Simulation summary

hybrid DFT (HSE06) run on (100)-oriented RuSrSb2 surface in P4/nmm, t_film = 4.4 Å (remark: doubtful: this k-mesh is coarse for a metal) finished: ionization potential (IP) = 4.44 eV
DFT (r2SCAN) run on (010)-oriented Ge6SiC surface in Cm, t_film = 9.4 Å finished: ionization potential (IP) = 4.71 eV
hybrid DFT (HSE06) run on HfLa2MgO6, (11-20) film, ~11 Å thick, outermost O replaced by S finished: ionization potential (IP) = 7.71 eV
hybrid DFT (HSE06) run on (100)-oriented PdSmKO3 surface in C2/m, t_film = 6.3 Å finished: ionization potential (IP) = 4.00 eV